Calculated properties

Al-doped BaTiO3 perovskite with 1 Al on Ti sites and 1 interstitial hydrogen per 8 f.u., zero-stress geometry in P1, lowest-energy atomic arrangement found, axes chosen so that a_pc ≤ b_pc ≤ c_pc by PBEsol on r2SCAN+rVV10 geometries (remark: not checked against measurements) → mean Z*_aa(Al) 4.18 e, average Born effective charge of Al along the b axis 4.24 e, mean Born effective charge Z*_cc of Al 3.64 e, mean Z*_aa(O) -3.02 e, average Born effective charge of O along the b axis -2.84 e, mean Born effective charge Z*_cc of O -2.81 e